Simulation summary

Bi2Sr2O4BrCl in Amm2, #38
functional: r2SCAN
remark: doubtful: it includes the strain energy of another functional's geometry
energy of mixing from SrBiO2Br and SrBiO2Cl in the Cmcm structure: 2.280 meV/atom